Simulation summary

[DFT-HSE06] rhombohedral Na2ScInCl6 in R3, 50% unlike-species pairs, R3 ordering: computed band gap = 3.87 eV
[DFT-PBEsol] Pt2NiAuAl6 in P3m1: V/N = 15.6 A^3/atom
[mTASK] monoclinic PtZrSe3Te in Pm, +0.75% [001] uniaxial strain: computed band gap = 0.17 eV
[DFT-PBEsol] WIrCo2 in Cmcm, +0.8% biaxial strain in the (010) plane: magnetic moment per atom = 0.14 μB per atom
[r²SCAN+rVV10] rhombohedral Be2Mg3Se2Te3 in R3m, +2% (0001) biaxial strain: V/N = 26.9 A^3/atom
[PET-OMat-S (machine-learned potential)] tetragonal CoPtNi2 in I-4m2: C44 = 120.1 GPa, Poisson's ratio (Voigt–Reuss–Hill average) = 0.281, aggregate compressional wave velocity VP = 4.893 km/s, vt (polycrystal) = 2.701 km/s, Debye characteristic temperature from elastic data = 390.3 K
[r²SCAN+D3(BJ)] trigonal InSb4Te7 in P-3m1, +1.6% (0001) biaxial strain: electronic density of states near the Fermi level (within about 0.4 eV) = 0.249 states/eV per atom, energy difference ΔE with respect to the unstrained lattice = 3.577 meV atom⁻¹, average of the two in-plane principal stresses (tension taken as positive) = 1.008 GPa
[SevenNet-0+D3(BJ) (machine-learned potential)] tetragonal In2BiP in P-4m2 (remark: doubtful: it relaxed to a cell whose proportions differ from the given one's by over 8%): C44 = 7.18 GPa, Poisson's ratio (Voigt–Reuss–Hill average) = 0.411, aggregate compressional wave velocity VP = 2.878 km/s, vt (polycrystal) = 1.117 km/s, Debye characteristic temperature from elastic data = 119.3 K